Ru2VGa (I4/mmm) was studied in r2SCAN, where its density equals 10.06 g/cc, its E_compound − E_competing phases equals 38 meV atom⁻¹, its energy of cohesion equals 5.53 eV per atom and its electronic density of states at the Fermi level N(E_F) equals 0.054 per eV per atom. CrNaOS (I41md, #109) was studied in r2SCAN, where its volume per atom equals 13.6 A^3/atom.